Calculated properties

Q: What does DFT-r2SCAN give for cubic Au1 Ru1 Sc2 (Fm-3m)?
A: The net magnetization is 0.00 μB per atom.

Task: estimate the DFT-r2SCAN result for CaTi2Ir2 (I4/mmm).
Answer: net magnetization 0.00 μB per atom

Task: estimate the DFT-r2SCAN result for Eu2Pd3AuGe4 (P-4m2).
Answer: net magnetization 0.00 μB per atom

Q: What does DFT-r2SCAN give for rhombohedral Al2 C3 Cr5 (R-3m)?
A: The net magnetization is 0.00 μB per atom.

Task: estimate the DFT-r2SCAN result for tetragonal Ir1 Ni1 O4 (I4_1md).
Answer: net magnetization 0.17 μB per atom

Task: estimate the r2SCAN+rVV10 result for matlockite-type BaBrF (P4/nmm).
Answer: net magnetization 0.00 μB per atom

Task: estimate the DFT-r2SCAN result for rhombohedral N4 Sc1 Ti3 (R-3m).
Answer: net magnetization 0.00 μB per atom

Q: What does DFT-r2SCAN give for monoclinic Au2 Cu1 La2 (C2/m)?
A: The net magnetization is 0.00 μB per atom.

Task: estimate the DFT-r2SCAN result for TiMoB2 (Pmc21).
Answer: net magnetization 0.00 μB per atom

Q: What does DFT-r2SCAN give for tetragonal Ge8 Mn1 Ru3 (P4/mmm)?
A: The net magnetization is 0.00 μB per atom.

Q: What does DFT-r2SCAN give for orthorhombic Ga1 S6 Y3 (Cmc2_1)?
A: The net magnetization is 0.00 μB per atom.

Q: What does r2SCAN+rVV10 give for rhombohedral Br1 Sb2 Te1 (R-3m)?
A: The net magnetization is 0.00 μB per atom.

Q: What does r2SCAN+rVV10 give for nickelskutterudite (NiAs3) (Im-3)?
A: The net magnetization is 0.00 μB per atom.

Task: estimate the DFT-r2SCAN result for tetragonal As2 Hf1 Ni4 (P4_2/mnm).
Answer: net magnetization 0.00 μB per atom

Task: estimate the r2SCAN+rVV10 result for trigonal Cd1 O6 Pt1 Te1 (P-31c).
Answer: net magnetization 0.00 μB per atom

Q: What does DFT-r2SCAN give for orthorhombic Cd1 Cs1 La1 Te3 (Cmcm)?
A: The net magnetization is 0.00 μB per atom.

Task: estimate the DFT-r2SCAN result for monoclinic Ge3 Ni1 Th1 (P2/m).
Answer: net magnetization 0.00 μB per atom

Task: estimate the DFT-HSE06 result for tetragonal La2 O7 Sr1 Y2 (P4_2/mnm).
Answer: net magnetization 0.00 μB per atom

Q: What does DFT-r2SCAN give for tetragonal Al8 Fe4 Y1 (I4/mmm)?
A: The net magnetization is 0.54 μB per atom.

Q: What does DFT-r2SCAN give for YCo2H6 (P6/mmm)?
A: The net magnetization is 0.00 μB per atom.

Q: What does DFT-r2SCAN give for tetragonal Co1 Zn1 (P4/mmm)?
A: The net magnetization is 0.00 μB per atom.

Q: What does revTPSS give for tetragonal Al1 Fe1 (P4/mmm)?
A: The net magnetization is 0.00 μB per atom.

Q: What does HSE06+D3 give for rhombohedral Ge3 Li1 Sb1 Te5 (R3m)?
A: The net magnetization is 0.00 μB per atom.

Q: What does DFT-r2SCAN give for cubic Fe1 Rh7 (Fm-3m)?
A: The net magnetization is 0.00 μB per atom.